Simulation summary

zinc blende Si0.5Ge0.5, Co interstitial defect (Co_i), an ordered alloy, charge 0, spin 3/2, about Td symmetry, nucleus: Ge with 4 Si at 2.40 to 2.43 Å and 1 Co at 2.80 Å, 2.8 Å from the atom with the most spin, mean of 6 alike
functional: PBEsol on HSE06 geometries
remark: not a gapped ground state in this method; the isotropic part lacks core polarization
⁷³Ge Fermi contact hyperfine interaction: -5.56 MHz
anisotropic ⁷³Ge hyperfine coupling constant b (A∥ = a + 2b): 0.29 MHz

diamond-cubic Ge in Fd-3m, interstitial H, at the measured lattice, charge 0, spin 1/2, about D3d symmetry, nucleus: Ge with 4 Ge at 2.45 Å, 9.24 Å from the atom with the most spin, mean of 6 alike
functional: DD-PBE0 on HSE06 geometries
remark: this charge is never the stable one; probably depends on the cell's size; the isotropic part lacks core polarization
⁷³Ge Fermi contact hyperfine interaction: -6.35 MHz
anisotropic ⁷³Ge hyperfine coupling constant b (A∥ = a + 2b): -0.03 MHz

4H-SiC in P63mc, B-Ge pair (BC–GeSi), 4H polytype, charge 0, spin 1/2, on the hexagonal site of Si and the quasi-cubic site of C, about C1 symmetry, nucleus: Ge with 3 C at 1.94 to 1.99 Å and 1 B at 2.01 Å, part of the defect, 2.01 Å from the atom with the most spin
functional: PBEsol on HSE06 geometries
remark: the isotropic part lacks core polarization
⁷³Ge Fermi contact hyperfine interaction: -3.95 MHz
anisotropic ⁷³Ge hyperfine coupling constant b (A∥ = a + 2b): -5.02 MHz

cubic Y2O3 in Ia-3, Ge on Y's site next to interstitial H, charge +1, spin 1/2, on the Y site with 6 O at a mean 2.28 Å, about C1 symmetry, nucleus: Ge with 3 O at 1.81 to 1.85 Å, part of the defect and with the most spin
functional: HSE06 hybrid DFT
remark: this charge is never the stable one; the isotropic part lacks core polarization
⁷³Ge Fermi contact hyperfine interaction: -607 MHz
anisotropic ⁷³Ge hyperfine coupling constant b (A∥ = a + 2b): -18.2 MHz

argutite (GeO2), Os replacing Ge (OsGe), charge 0, spin 1, about D2h symmetry, nucleus: Ge with 6 O at 1.88 to 1.91 Å, 3.44 Å from the atom with the most spin, mean of 4 alike
functional: HSE06 hybrid DFT
remark: the isotropic part lacks core polarization
⁷³Ge Fermi contact hyperfine interaction: 1.28 MHz
anisotropic ⁷³Ge hyperfine coupling constant b (A∥ = a + 2b): -0.04 MHz

quartz (SiO2) in P3221, Ge-Cu pair (Ge_Si–Cu_i), charge +2, spin 1/2, about C1 symmetry, nucleus: Ge with 4 O at 1.68 to 1.81 Å, part of the defect, 2.84 Å from the atom with the most spin
functional: r2SCAN on HSE06 geometries
remark: the isotropic part lacks core polarization
⁷³Ge Fermi contact hyperfine interaction: 2.50 MHz
anisotropic ⁷³Ge hyperfine coupling constant b (A∥ = a + 2b): 0.06 MHz